Compound  Symmetry  Theory  Result
monoclinic CdNaKO2  #15  r2SCAN meta-GGA  mean on site force constant (K) 37 N/m; mean on site force constant (Na) 71 N/m; mean on site force constant (Cd) 154 N/m; mean on site force constant (O) 111 N/m
monoclinic BaLa2IrO8  #10  r2SCAN meta-GGA  mean on site force constant (Ba) 92 N/m; mean on site force constant (La) 169 N/m; mean on site force constant (Ir) 715 N/m; mean on site force constant (O) 180 N/m
rhombohedral ZrNiF6  #148  r²SCAN+U  mean on site force constant (Ni) 234 N/m; mean on site force constant (Zr) 471 N/m; mean on site force constant (F) 130 N/m
inverse spinel In2MgO4  #74  r2SCAN meta-GGA  mean on site force constant (Mg) 155 N/m; mean on site force constant (In) 288 N/m; mean on site force constant (O) 195 N/m
NaPb2IO6  P21/c  r2SCAN meta-GGA  mean on site force constant (Na) 62 N/m; mean on site force constant (Pb) 83 N/m; mean on site force constant (I) 826 N/m; mean on site force constant (O) 190 N/m
ZrW2  Fd-3m  r2SCAN meta-GGA  mean on site force constant (Zr) 170 N/m; mean on site force constant (W) 272 N/m
rhombohedral MoMgF6  #148  r²SCAN+U  mean on site force constant (Mg) 180 N/m; mean on site force constant (Mo) 608 N/m; mean on site force constant (F) 127 N/m
ZrCuSn2  P4/nmm  r2SCAN meta-GGA  mean on site force constant (Zr) 119 N/m; mean on site force constant (Cu) 76 N/m; mean on site force constant (Sn) 128 N/m
Heusler InAu2Y  -  r2SCAN meta-GGA  mean on site force constant (Y) 109 N/m; mean on site force constant (Au) 48 N/m; mean on site force constant (In) 68 N/m
Na5ReO6  C2/m  r2SCAN meta-GGA  mean on site force constant (Na) 74 N/m; mean on site force constant (Re) 733 N/m; mean on site force constant (O) 209 N/m
GaAlO3  Pna21  r2SCAN meta-GGA  mean on site force constant (Ga) 303 N/m; mean on site force constant (Al) 377 N/m; mean on site force constant (O) 278 N/m
orthorhombic ordered BaTe0.8Se0.2  #71  r²SCAN+rVV10  mean on site force constant (Ba) 60 N/m; mean on site force constant (Te) 58 N/m; mean on site force constant (Se) 45 N/m
orthorhombic MnSmO3  #62  r²SCAN+U  mean on site force constant (Sm) 213 N/m; mean on site force constant (Mn) 325 N/m; mean on site force constant (O) 171 N/m
Zr2ON2  I4/mmm  r2SCAN meta-GGA  mean on site force constant (Zr) 396 N/m; mean on site force constant (O) 193 N/m; mean on site force constant (N) 250 N/m
tetragonal CoLaSi3  #107  r2SCAN meta-GGA  mean on site force constant (La) 147 N/m; mean on site force constant (Co) 200 N/m; mean on site force constant (Si) 125 N/m
cubic Hg3AsO4Br  #198  r2SCAN meta-GGA  mean on site force constant (Hg) 107 N/m; mean on site force constant (As) 685 N/m; mean on site force constant (O) 220 N/m; mean on site force constant (Br) 48 N/m
InGa2F9  P321  r2SCAN meta-GGA  mean on site force constant (In) 334 N/m; mean on site force constant (Ga) 363 N/m; mean on site force constant (F) 145 N/m
MnThSe3  Cmcm  r2SCAN meta-GGA  mean on site force constant (Mn) 60 N/m; mean on site force constant (Th) 143 N/m; mean on site force constant (Se) 96 N/m
Y2MgIrO6  P21/c  r2SCAN meta-GGA  mean on site force constant (Y) 199 N/m; mean on site force constant (Mg) 191 N/m; mean on site force constant (Ir) 626 N/m; mean on site force constant (O) 199 N/m
MnSc2Se4  C2/m  r2SCAN meta-GGA  mean on site force constant (Mn) 61 N/m; mean on site force constant (Sc) 120 N/m; mean on site force constant (Se) 103 N/m
cubic Mg4B6O12S  #217  r2SCAN meta-GGA  mean on site force constant (Mg) 192 N/m; mean on site force constant (B) 493 N/m; mean on site force constant (O) 403 N/m; mean on site force constant (S) 152 N/m
orthorhombic CrO  #66  r²SCAN+U  mean on site force constant (Cr) 230 N/m; mean on site force constant (O) 225 N/m
wurtzite InN  -  r2SCAN meta-GGA  mean on site force constant (In) 232 N/m; mean on site force constant (N) 222 N/m
C8H9F8N4NiSb  P4/nmm  r²SCAN+rVV10  mean on site force constant (Ni) 204 N/m; mean on site force constant (Sb) 821 N/m; mean on site force constant (C) 833 N/m; mean on site force constant (N) 655 N/m; mean on site force constant (H) 221 N/m; mean on site force constant (F) 150 N/m